First-principles data

compound  symmetry  system  functional  remark  result
RuAl(110) slab, initially bare, with Cl surface coverage of 8.0 atoms per square nanometre  -  reaction 1/2 Cl2(g) → Cl(surface), cell area 1.00 nm²  RPBE//r2SCAN+rVV10  r2SCAN+rVV10 missed its lab check; r2SCAN+rVV10's magnetism here may be an artefact  avg. reaction energy, zero to current coverage -1.70 eV; coverage-averaged reaction energy, 4.0 nm⁻² → this coverage -1.59 eV
Pd4Y3  R-3  r²SCAN geometry  r2SCAN + Boltzmann transport with a constant mean free path  not checked against measurements  three-axis average of the transverse orbital MR at a field-mean free path product of 100 T nm 3.1 %; three-axis average of the transverse orbital MR at a field-mean free path product of 1000 T nm 61 %; orbital magnetoresistance with field parallel to current (average of three axes, B times mean free path = 100 T nm) 1.7 %; orbital magnetoresistance with field parallel to current (average of three axes, B times mean free path = 1000 T nm) 29 %
amorphous Al2O3 on amorphous InGaZnO4  -  O atom (bonded to 1 Ga at 1.82 Å, 1 Al at 1.82 Å and 1 In at 2.15 Å; 2.6 Å from the defect's centre; 0.2 Å into the amorphous Al2O3 from the interface) at an O vacancy with added N (charge -1; 2.6 Å into the amorphous Al2O3 from the interface) in a stack  HSE06 ΔSCF  atoms' shifts narrowly missed their lab check; one small model of the interface; includes a wider rearrangement of the stack; the band offset between the layers probably has the wrong sign  O 1s XPS peak shift toward higher binding energy from the average position inside the amorphous InGaZnO4 before the defect is introduced 0.22 eV
layered hexagonal GaN doped with 41.7 cat% In, held flat  -  zero pressure, one Ga28In20N48 SQS  r2SCAN+rVV10  -  crystal volume per cation-sublattice site 25.31 Å³; c-to-a ratio 1.390